* As2Te3 (space group P21/c): the study of doping limits (r²SCAN+rVV10, against HSE06's band edges) n-type doping limit below the conduction-band bottom 0.11 eV
* trigonal GeAs4Se7 (space group No. 164): the study of doping limits (r²SCAN+rVV10, against HSE06's band edges) n-type doping limit below the conduction-band bottom 0.98 eV, p-type doping limit above the valence-band top 0.40 eV
* orthorhombic ZrHf2N4 (space group No. 63): the study of doping limits (r²SCAN, against HSE06's band edges) n-type doping limit below the conduction-band bottom -1.49 eV, p-type doping limit above the valence-band top 0.37 eV
* tetragonal Ga3CuAs2Te2 (space group No. 115): the study of doping limits (r²SCAN, against HSE06's band edges) n-type doping limit below the conduction-band bottom 0.24 eV, p-type doping limit above the valence-band top -0.38 eV, higher doping limit 0.24 eV
* cubic ZrSr6O8 (space group No. 225): the study of doping limits (r²SCAN, against HSE06's band edges) n-type doping limit below the conduction-band bottom -0.05 eV, p-type doping limit above the valence-band top 1.63 eV
* rhombohedral AlInZn3O6 (space group No. 160): the study of doping limits (r²SCAN, against HSE06's band edges) n-type doping limit below the conduction-band bottom 0.29 eV, p-type doping limit above the valence-band top 1.58 eV
* tetragonal ZnCdO2 (space group No. 122): the study of doping limits (r²SCAN, against HSE06's band edges) n-type doping limit below the conduction-band bottom -2.22 eV, p-type doping limit above the valence-band top 0.17 eV
* tetragonal BeHg3Se4 (space group No. 121): the study of doping limits (r²SCAN+rVV10, against HSE06's band edges) n-type doping limit below the conduction-band bottom -0.34 eV, p-type doping limit above the valence-band top -0.15 eV
* wurtzite-stannite copper zinc germanium sulfide: the study of doping limits (r²SCAN, against HSE06's band edges) n-type doping limit below the conduction-band bottom 0.91 eV, p-type doping limit above the valence-band top 0.19 eV
* hexagonal LaSeF (lanthanum fluoride selenide) (space group No. 194): the study of doping limits (r²SCAN, against HSE06's band edges) n-type doping limit below the conduction-band bottom -1.06 eV, p-type doping limit above the valence-band top 0.88 eV
* CsNdS2 (space group P63/mmc): the study of doping limits (r²SCAN, against HSE06's band edges) n-type doping limit below the conduction-band bottom -0.97 eV, p-type doping limit above the valence-band top 0.10 eV
* orthorhombic SnRa2 (space group No. 62): the study of doping limits (r²SCAN, against HSE06's band edges) n-type doping limit below the conduction-band bottom -0.86 eV, p-type doping limit above the valence-band top -0.42 eV
* orthorhombic In2Ca2O5 (space group No. 62): the study of doping limits (r²SCAN, against HSE06's band edges) n-type doping limit below the conduction-band bottom -0.27 eV, p-type doping limit above the valence-band top 0.98 eV
* hexagonal In6Sr2BaO12 (space group No. 174): the study of doping limits (r²SCAN, against HSE06's band edges) n-type doping limit below the conduction-band bottom 1.00 eV, p-type doping limit above the valence-band top 1.58 eV
* cubic GaAg9Se6 (space group No. 198): the study of doping limits (r²SCAN+rVV10, against HSE06's band edges) n-type doping limit below the conduction-band bottom -0.34 eV, p-type doping limit above the valence-band top 0.22 eV
* tetragonal Ga2BeGeN4 (space group No. 121): the study of doping limits (r²SCAN, against HSE06's band edges) n-type doping limit below the conduction-band bottom 1.25 eV, p-type doping limit above the valence-band top 1.74 eV
* PbGa2O5 (space group Cmcm): the study of doping limits (r²SCAN, against HSE06's band edges) n-type doping limit below the conduction-band bottom 0.26 eV, p-type doping limit above the valence-band top 1.50 eV
* monoclinic Zn2CdO3 (space group No. 9): the study of doping limits (r²SCAN, against HSE06's band edges) n-type doping limit below the conduction-band bottom -1.98 eV, p-type doping limit above the valence-band top 0.20 eV, lower doping limit -1.98 eV
* chalcopyrite SnMgSb2: the study of doping limits (r²SCAN+rVV10, against HSE06's band edges) n-type doping limit below the conduction-band bottom 0.02 eV, p-type doping limit above the valence-band top 0.14 eV, higher doping limit 0.14 eV
* orthorhombic K2P3 (space group No. 70): the study of doping limits (r²SCAN, against HSE06's band edges) n-type doping limit below the conduction-band bottom -0.30 eV, p-type doping limit above the valence-band top -0.31 eV, lower doping limit -0.31 eV
* trigonal LiGeSbSe3 (space group No. 156): the study of doping limits (r²SCAN+rVV10, against HSE06's band edges) n-type doping limit below the conduction-band bottom 0.96 eV, p-type doping limit above the valence-band top 0.21 eV
* orthorhombic CuBiTe2 (space group No. 62): the study of doping limits (r²SCAN+rVV10, against HSE06's band edges) n-type doping limit below the conduction-band bottom 0.25 eV, p-type doping limit above the valence-band top -0.20 eV
* orthorhombic LiAlSe2 (lithium aluminum selenide) (space group No. 33): the study of doping limits (r²SCAN+rVV10, against HSE06's band edges) n-type doping limit below the conduction-band bottom 0.88 eV, p-type doping limit above the valence-band top 0.58 eV, higher doping limit 0.88 eV
* cristobalite-type BAsO4 (space group I-4): the study of doping limits (r²SCAN, against HSE06's band edges) n-type doping limit below the conduction-band bottom 1.40 eV, p-type doping limit above the valence-band top 1.61 eV, lower doping limit 1.40 eV
* tetragonal AlZn2AgSe4 (space group No. 121): the study of doping limits (r²SCAN, against HSE06's band edges) n-type doping limit below the conduction-band bottom 0.662 eV, p-type doping limit above the valence-band top 0.46 eV
* LiAgO (space group I4/mmm): the study of doping limits (r²SCAN, against HSE06's band edges) n-type doping limit below the conduction-band bottom 0.49 eV, p-type doping limit above the valence-band top 0.53 eV
* monoclinic SnCdCu2TeS3 (space group No. 8): the study of doping limits (r²SCAN, against HSE06's band edges) n-type doping limit below the conduction-band bottom 0.15 eV, p-type doping limit above the valence-band top 0.14 eV
* monoclinic ZrTl2Te3 (space group No. 11): the study of doping limits (r²SCAN+rVV10, against HSE06's band edges) n-type doping limit below the conduction-band bottom -0.26 eV, p-type doping limit above the valence-band top -0.90 eV
* SrPbBr2F2 (space group P4mm): the study of doping limits (r²SCAN, against HSE06's band edges) n-type doping limit below the conduction-band bottom 0.96 eV
* Cu2ZnSiS4 (space group Pmn21): the study of doping limits (r²SCAN, against HSE06's band edges) n-type doping limit below the conduction-band bottom 1.502 eV, p-type doping limit above the valence-band top 0.14 eV
* SnIrSe (space group P21/c): the study of doping limits (r²SCAN, against HSE06's band edges) n-type doping limit below the conduction-band bottom -0.55 eV, p-type doping limit above the valence-band top -0.33 eV, lower doping limit -0.55 eV
* monoclinic Ba2SiTe4 (space group No. 11): the study of doping limits (r²SCAN, against HSE06's band edges) n-type doping limit below the conduction-band bottom 0.73 eV